formula & case & theory & remark & undoped-host Γ-valley offset E$_Γ$ − E$_c$ [eV] & Δ(E$_Γ$ − E$_c$) of the Γ conduction valley on doping [eV] & energy of the conduction valley at 0.94 of the way from Γ to M relative to the band edge in the undoped host [eV] & variation with doping of E$_c$ − E$_{CBM}$ for the valley at 0.94 of the way from Γ to M [eV] \\
\hline
GaAlAs$_2$:Te (P-4m2, [Te] = 3.4×10²⁰ cm⁻³, 1.56% of As sites) & ordered alloy, periodic dopants in charge state q = 0, undoped lattice parameters from r2SCAN, w/o SOC & TASK on r2SCAN geometries & not checked against measurements & 0.161 & -0.001 & 0.354 & -0.016 \\